formula	case	functional	principal ¹⁴N hyperfine value (smallest in size) [MHz]	principal ¹⁴N hyperfine value (middle in size) [MHz]	principal ¹⁴N hyperfine value (largest in size) [MHz]	core-polarization part of the isotropic ¹⁴N hyperfine coupling [MHz]
w-aluminium nitride	Mg–Li complex (Mg_Al–Li_Al), charge -1, spin 1, about Cs symmetry, nucleus: N with 2 Al at 1.85 Å, 1 Mg at 2.02 Å and 1 Li at 2.15 Å, with the most spin	HSE06	-7.25	-8.57	44.1	-17.6